Calculated properties

Within r2SCAN+rVV10, the reaction O-AlCl(OH)* + H2O → O-Al(OH)2* + HCl (co-reactant's ligand exchange; following O-H* + AlCl3 → O-AlCl2* + HCl and then O-AlCl2* + H2O → O-AlCl(OH)* + HCl; the grafted Al is bonded to one O and one OH of the surface) on α-cristobalite SiO2(101) with 4.9 single silanols per nm² (1.63 nm² cell) is found to have a zero-point energy correction to the activation barrier from the adsorbed state of 0.01 eV, a ZPE(TS) − ZPE(separated reactants) of 0.08 eV, a zero-point vibrational energy (ZPVE) correction to the adsorption energy prior to reaction of 0.07 eV and a zero-point vibrational energy (ZPVE) correction to the energy of reaction, from separated reactants to separated products of -0.06 eV.